DFT results

According to rev-vdW-DF2, the reaction MoOCl4* → MoCl4* + O* on Mo(110) precovered with 23.2 B per nm² (1.12 nm² cell) (remark: an earlier saddle may be higher) has a Mo-O distance in the transition state (breaking bond) of 3.76 Å, a magnitude of the transition state's imaginary frequency (rigid slab) of 10 cm-1, a net Bader charge on the adsorbate in the transition state of -1.50 e and a zero-point correction to the forward barrier of -0.01 eV.